AM05 gives IrPt2Al2 (C2/m, #12) an electronic density of states near the Fermi level (within about 0.4 eV) of 0.240 states/eV per atom. DFT-PBEsol gives ordered Sr2In0.5Ga2.5Si (Imm2, #44) an electronic density of states near the Fermi level (within about 0.4 eV) of 0.419 states/eV per atom, a shear modulus (VRH average) of 34.10 GPa, an aggregate Young's modulus Y (VRH) of 82.74 GPa, a Poisson's ratio (Voigt–Reuss–Hill average) of 0.213, a longitudinal wave speed cL in a polycrystal of 4.406 km/s and a S-wave velocity of the polycrystalline material of 2.660 km/s. DFT (LDA) predicts that Sc6AlGaSi4 (C2/m) (-0.8% biaxial strain in the (001) plane) has an electronic density of states near the Fermi level (within about 0.4 eV) of 0.571 states/eV per atom. DFT-PBEsol gives ordered Mg2.5Cd0.5Pt2Au (I4/mmm, #139) (under 15 GPa pressure) (remark: doubtful) an electronic density of states near the Fermi level (within about 0.4 eV) of 0.225 states/eV per atom. HSE12 gives LaNi (C2/m) an electronic density of states near the Fermi level (within about 0.4 eV) of 0.732 states/eV per atom and a frequency of the highest optical mode at Γ in the computed cell of 241.2 1/cm. DFT-PBEsol gives Nb4Rh4Bi3Sb (P-43m, #215) (remark: doubtful: two programs disagree under PBEsol) an electronic density of states near the Fermi level (within about 0.4 eV) of 1.059 states/eV per atom and a largest local magnetic moment (spin contribution) of 1.039 Bohr magnetons. DFT (r2SCAN) predicts that LaZnSi (P-6m2, #187) has an electronic density of states near the Fermi level (within about 0.4 eV) of 0.608 states/eV per atom. rVV10 predicts that Sn4Se3S3 (P2/m) has an electronic density of states near the Fermi level (within about 0.4 eV) of 0.467 states/eV per atom, a frequency of the highest optical mode at Γ in the computed cell of 238.1 1/cm and an enthalpy of mixing ΔH_mix from the R-3m end members Sn2Se3 and Sn2S3 of 6.591 meV/atom. DFT (r2SCAN) gives Cu4SnPbS6 (Cm, #8) an electronic density of states near the Fermi level (within about 0.4 eV) of 0.393 states/eV per atom. DFT (LDA) gives Hg6S3SeTe2 (C2/m) (on the lattice of Pb6S3SeTe2) (remark: doubtful: a control may not isolate what it is meant to, or may not be quite as described) an electronic density of states near the Fermi level (within about 0.4 eV) of 0.326 states/eV per atom. SCAN predicts that Hf5TiS6 (P-62m, #189) has an electronic density of states near the Fermi level (within about 0.4 eV) of 0.131 states/eV per atom. DFT-PBEsol gives Co3InC (Pm-3m) an electronic density of states near the Fermi level (within about 0.4 eV) of 0.870 states/eV per atom and a frequency of the highest optical mode at Γ in the computed cell of 719.1 1/cm.